Computed values

Formula & System & Theory & Remark & ΔE of reaction, isolated reactants to isolated products [eV] \\
\hline
an In dangling bond (backed by two P and one O) near the interface of Al2O3 on In-terminated InP(001) & 0.4 Å into the InP from interface 2, the lower cation-terminated (001) face of InP against Al2O3, total charge 0, reaction: In• + HCl → In-Cl + H & LC-ωPBE & one path at one site in one model; the dangling bond's spin starts on another atom; may include a change elsewhere in the stack; not checked against measurements & 0.51 \\
Si-centred dangling bond with O₂Si back-bonds near the interface of SiO$_2$ grown on Si(111) & 1.4 Å into the amorphous SiO2 from interface 1, total charge 0, reaction: Si• + HF → Si-F + H & DFT-r2SCAN & one path at one site in one model; not checked against measurements & -0.68 \\
Si dangling bond with back-bonds to two Si and one Ge near the interface between SiO$_2$ and Si$_{0.5}$Ge$_{0.5}$(001) pseudomorphic to Si & 0.8 Å into the Si0.5Ge0.5 from interface 2, total charge 0, reaction: Si• + HCl → Si-Cl + H & DFT-HSE06 & one path at one site in one model; not checked against measurements & 1.26 \\
Si dangling bond back-bonded to two Si atoms and one O atom near the interface of the HfO$_2$/nitrided SiO$_2$/Si(001) stack & 0.4 Å into the Si from interface 1, the upper (001) face of Si against SiO2, total charge 0, reaction: Si• + H2 → Si-H + H & LC-ωPBE & one path at one site in one model; the same calculation in HSE06 missed its lab check & 0.78 \\
silicon dangling bond back-bonded to one oxygen and two germanium atoms near the interface of HfO$_2$/SiO$_2$ on Si$_{0.75}$Ge$_{0.25}$(001) biaxially strained to match silicon & 0.4 Å into the Si0.75Ge0.25 from interface 4, the lower (001) face of Si0.75Ge0.25 against SiO2, total charge 0, reaction: Si• + H2 → Si-H + H & LC-ωPBE & one path at one site in one model; the same calculation in HSE06 missed its lab check & 0.76 \\